Simulation summary

As measured, InN (Fm-3m) has a bulk modulus of 163 GPa (rock-salt, high-pressure phase, zero-pressure value, energy-dispersive XRD). rock salt indium(III) nitride (space group No. 225) was studied in PBE, where its bulk modulus K equals 154 GPa.
CdZnNCl (space group P3m1) was studied in PET-OMat-S+D3(BJ) (machine-learned potential), where its bulk modulus K equals 47 GPa.